Simulation summary

Crystal & Space group & Method & Mean distance from Cu to its 12 nearest neighbours [Å] \\
\hline
Ni3Cu & #12 & GGA-PBEsol & 2.470 \\